Calculated properties

compound	functional	average net Bader charge per Ca atom [e]	average net Bader charge per Mg atom [e]	average net Bader charge per B atom [e]	average net Bader charge per O atom [e]
clinokurchatovite MgCaB2O5	DFT (r2SCAN)	1.64	1.77	2.42	-1.65